First-principles data

orthorhombic AuCuSb(010) surface [#25], thickness t = 14.7 Å by DFT (PBEsol) → work function 4.66 eV
orthorhombic ReW$_3$(010) surface [#71], thickness t = 4.4 Å by r2SCAN meta-GGA → work function 4.65 eV
Co, (111) film, about 8 Å thick, with Rh for the outermost Co by MS2 → work function 5.19 eV
orthorhombic HfO$_4$W(100) surface [#47], thickness t = 7.6 Å by DFT (PBEsol) → work function 3.53 eV
HfTe$_3$ (hafnium tritelluride), neutral Te vacancy (next to 4 Hf) in a sheet, 32 atoms/cell by DFT (PBEsol) (remark: doubtful) → work function 4.98 eV
tetragonal AuBi$_2$CuFe$_2$(001) surface [#115], thickness t = 22.7 Å by DFT (PBE) → work function 3.88 eV
monoclinic Al$_5$As$_6$Ga(100) surface [#12], thickness t = 20.0 Å by DFT-LDA → work function 4.84 eV
orthorhombic CoB (cobalt monoboride) [#62], (100) slab, thickness t = 10.2 Å by DFT (PBE) → work function 4.34 eV
tetragonal NiSi$_2$ (nickel disilicide) [#140], (100) slab, thickness t = 8.2 Å by DFT (PBE) → work function 5.00 eV [expt.: NiSi2 (Fm-3m): work function = 5.03 eV]
rock-salt indium(II) telluride(001) surface, thickness t = 9.4 Å by DFT (PBE) → work function 4.53 eV
trigonal AuCuSn$_2$(10-10) surface [#164], thickness t = 3.7 Å by DFT (PBEsol) → work function 4.40 eV
rhombohedral As$_2$Cu$_4$Sr(10-10) surface [#166], thickness t = 3.6 Å by DFT (PBE) → work function 3.84 eV
trigonal CN$_2$Ti$_3$(10-10) surface [#164], thickness t = 10.5 Å by vdW-DF-cx → work function 3.98 eV
AlCu, (110) film, ~10 Å thick by DFT (PBE) → work function 4.45 eV
SrCd, (110) film, about 11 Å thick, with La for the outermost Sr by r2SCAN+rVV10 → work function 3.22 eV
β-Sn [I41/amd], (110) surface, 10.3 Å film by DFT (PBEsol) → work function 4.27 eV [expt.: Sn (I41/amd): work function = 4.28 eV (photoelectric)]
TiCoNi2Al2 [P3m1], (11-20) surface, 4.1 Å film by vdW-DF2 → work function 4.38 eV
NbVC [P3m1], (11-20) surface, 7.5 Å film by DFT-LDA → work function 3.73 eV
tetragonal CoGePd(100) surface [#129], thickness t = 5.4 Å by r2SCAN meta-GGA (remark: doubtful) → work function 4.61 eV
RhNiAs [P4/nmm], (100) surface, 3.6 Å film by r2SCAN meta-GGA → work function 4.84 eV
orthorhombic Ni$_2$Pt(001) surface [#71], thickness t = 3.9 Å by r2SCAN meta-GGA → work function 4.22 eV
BiSb$_3$Se$_6$, Ti incorporated on the Sb sublattice (site 1 of 3) in a sheet, sublattice concentration 1/6 by TPSS (remark: doubtful) → work function 4.77 eV
AgCuAl2 [P4mm], (110) surface, 4.0 Å film by DFT (PBEsol) → work function 4.40 eV
hexagonal close-packed zinc metal(10-10) surface, thickness t = 11.3 Å by DFT (PBEsol) → work function 4.35 eV [expt.: Zn (hcp, P63/mmc): work function = 4.33 eV (photoelectric)]
Fe3CoPdNi [Amm2], (010) surface, 7.4 Å film by r2SCAN+rVV10 → work function 4.61 eV
ScAlN2 [R-3m], (10-10) surface, 5.2 Å film by r2SCAN meta-GGA → work function 4.05 eV
monoclinic HfSe$_2$Te$_2$Zr [#10], sheet, 1L by DFT-LDA (remark: doubtful) → work function 5.06 eV
orthorhombic Ga$_2$NbSb$_2$Sc(010) surface [#38], thickness t = 3.9 Å by DFT (PBE) → work function 4.34 eV
PbCl2, Te substituting for Cl in a sheet, 7.14% Te by DFT (PBEsol) (remark: doubtful) → work function 6.49 eV
rutile vanadium(IV) oxide(100) surface, thickness t = 6.8 Å by DFT (PBEsol) → work function 5.67 eV [expt.: VO2 (P21/c): work function = 4.81 eV]
orthorhombic HfN$_3$NbZr(010) surface [#44], thickness t = 8.9 Å by DFT (PBEsol) → work function 2.57 eV
WMo2ReS8, sheet by DFT (PBE) → work function 4.11 eV